Computed values

## intermetallic VNi$_5$ (space group C2/m), (110) surface, t$_{film}$ = 12.5 Å
LDA results
work function φ: 4.68 eV

## lanthanum scandium titanium oxide (LaScTi$_2$O$_6$) (space group R3)
PBEsol results
average DOS within approximately ±0.4 eV of the Fermi level: 0.498 states/eV per atom
degree of spin polarisation around E$_F$: 67.31 %
max. atomic spin moment m$_s$: 0.651 μ_B

## intermetallic WPt$_6$Ni (space group P4/mmm), neutral interstitial hydrogen atom, 32-atom cell, chemical potentials of the pure elements
r2SCAN+rVV10 results
formation energy E$_f$: 0.51 eV

## intermetallic La$_8$PtAu$_2$ (space group C2/m)
HSE06 results
remark: doubtful: it includes the strain energy of another functional's geometry
E$_{form}$: -0.54 eV per atom

## NaAlP$_2$S$_6$ (space group Fdd2), neutral interstitial lithium atom, 40-atom cell, chemical potentials of the pure elements
SevenNet-0 (machine-learned potential) results
formation energy E$_f$: -2.09 eV

## intermetallic VCr$_4$Ir$_5$ (space group P4/mmm), cobalt substitutional on iridium (site 3 of 3), 20% Co-doped
LDA results
average DOS within approximately ±0.4 eV of the Fermi level: 1.124 states/eV per atom

## Sn2PtS6 (space group R-3), sheet, 1 layer
HSE06+D3 results
theoretical band-gap energy: 3.09 eV

## ordered Mg$_{0.2}$Cd$_{0.4}$Hg$_{0.4}$Se (space group I-4m2)
MACE-MPA-0 (machine-learned potential) results
E$_{form}$: -0.59 eV per atom

## intermetallic HfPtPd$_2$ (space group Cmcm), neutral platinum on the hafnium site, 32-atom cell, chemical potentials of the pure elements
HSE06 results
remark: doubtful: it includes the strain energy of another functional's geometry
formation energy E$_f$: 3.94 eV

## intermetallic Pd$_3$Zn$_2$Al$_2$ (space group R-3m), (0001) surface, t$_{film}$ = 20.4 Å
r2SCAN results
work function φ: 4.33 eV

## titanium ruthenium silicide (TiRuSi) (space group Pnma), (100) surface, t$_{film}$ = 12.1 Å
r2SCAN results
average DOS within approximately ±0.2 eV of the Fermi level: 0.675 states/eV per atom

## ZrWO4 (space group I41/amd), Nb substituting for Zr, 1 in 4
LDA results
remark: doubtful: it includes the strain energy of another functional's geometry
substitution energy E$_{sub}$: 3.07 eV

## yttrium silver selenide (Y$_2$AgSe) (space group Cmcm), (110) surface, t$_{film}$ = 11.7 Å
HSE06 results
theoretical band-gap energy: 0.00 eV

## YSb$_4$Te$_7$ (space group P-3m1), tin substitutional on antimony (3-fold site), on 1 of 12 sublattice sites
PET-OMat-S (machine-learned potential) results
remark: doubtful: it includes the strain energy of another functional's geometry
substitution energy E$_{sub}$: -1.07 eV

## Ag$_2$HgSnSTe$_3$ (space group Cm)
HSE06 results
theoretical band-gap energy: 0.45 eV

## potassium magnesium cobalt hydride (K$_2$MgCoH$_6$) (space group P-3), neutral native potassium interstitial, 30 atoms per supercell
PBEsol+SOC results
average DOS within approximately ±0.4 eV of the Fermi level: 0.204 states/eV per atom
M$_{tot}$ per cell: 3.678 μ_B
max. atomic spin moment m$_s$: 0.746 μ_B
maximum on-site orbital magnetic moment (absolute value): 0.030 μ_B

## Ti2In (space group P63/mmc), (11-20) surface, 7.0 Å film
PBEsol results
surface energy γ: 1.74 J m⁻²

## strontium lanthanum rhodium nitride (SrLaRh$_2$N$_2$) (space group P-4m2), oxygen substitutional on nitrogen, on 1 of 8 sublattice sites
mBEEF results
remark: doubtful: it includes the strain energy of another functional's geometry
substitution energy E$_{sub}$: -2.20 eV

## BaAuBiSe3 (space group P21/m)
HSE06 results
remark: doubtful: the cell's symmetry or starting geometry may have kept it from a lower structure
theoretical lowest direct band-gap energy E$_{dir}$: 1.421 eV

## Bi4Ta2O11 (space group P-1), Hf substituting for Ta (site 1 of 2), 1 in 4
BLYP results
remark: doubtful: it includes the strain energy of another functional's geometry
substitution energy E$_{sub}$: 0.35 eV

## ordered Mg$_{0.4}$Cd$_{0.6}$S$_{0.2}$Te$_{0.8}$ (space group Imm2), (100) surface, t$_{film}$ = 6.7 Å
HSE06 results
nearest-neighbor distance averaged over all atoms: 2.643 Å
slab thickness between the outermost nuclei: 5.070 Å
minimum distance between any two atoms: 2.371 Å

## La2NiSb (space group Pnma), (010) surface, 4.5 Å film
PBEsol results
work function φ: 2.91 eV

## strontium magnesium palladium germanide (Sr$_2$MgPd$_3$Ge$_4$) (space group C222)
HSE06 results
average DOS within approximately ±0.4 eV of the Fermi level: 0.390 states/eV per atom

## Ta10Nb (space group C2/m), (001) surface, 14.2 Å film
HSE06 results
theoretical band-gap energy: 0.00 eV

## intermetallic Ru$_5$Ni$_2$ (space group R-3m), (11-20) surface, t$_{film}$ = 4.0 Å
HSE06 results
average DOS within approximately ±0.2 eV of the Fermi level: 0.844 states/eV per atom

## intermetallic Mo$_2$RuCu (space group P4mm), (110) surface, t$_{film}$ = 6.7 Å
SOGGA results
work function φ: 5.00 eV

## calcium ruthenium oxide (Ca$_2$Ru$_3$O$_8$) (space group P1)
r2SCAN+rVV10 results
max. atomic spin moment m$_s$: 1.302 μ_B

## ordered MoVS$_{3.5}$Te$_{0.5}$ (space group P3m1), neutral tellurium on the sulfur site (site 6 of 7), 36-atom cell, chemical potentials of the pure elements
r2SCAN results
remark: doubtful: it includes the strain energy of another functional's geometry
formation energy E$_f$: 1.11 eV

## Zr5RhZn4 (space group P4/mmm), (110) surface, 9.4 Å film
r2SCAN+SOC results
work function φ: 4.08 eV

## AlZn$_7$S$_5$Te$_3$ (space group P1), two solute atoms near each other
HSE06 results
theoretical largest energy gap near the Fermi level: 1.124 eV
theoretical HOMO-LUMO gap: 1.124 eV

## intermetallic SrMg$_5$ (space group P6/mmm)
r2SCAN results
average DOS within approximately ±0.4 eV of the Fermi level: 0.513 states/eV per atom

## intermetallic Sr$_3$MgAg$_8$ (space group Cm), neutral magnesium on the strontium site (next to 12 Ag, 3 Mg and 1 Sr), 36 atoms per supercell
HSEsol results
average DOS within approximately ±0.4 eV of the Fermi level: 0.400 states/eV per atom